## Sc2IrCo (P4/mmm)
revTPSS results
computed band gap: 0.0 eV

## Li5NBr2 (Immm), +3% biaxial strain in the (001) plane
MACE-MPA-0 (machine-learned potential) results
elastic strain energy: 5.970 meV/atom
average in-plane stress (tensile positive): 1.766 GPa

## PtTa (#51)
PET-OMat-S (machine-learned potential) results
K0: 233 GPa

## CdPb6Te7 (#139)
GFN1-xTB (tight binding) results
mean atomic volume: 30 A^3/atom